DFT results

compound	symmetry	system	method	E_f [eV]
Mo2 N4 Ta1 W1	No. 187	neutral point defect W_Mo, 32-atom supercell, referenced to the pure elements	r²SCAN	0.6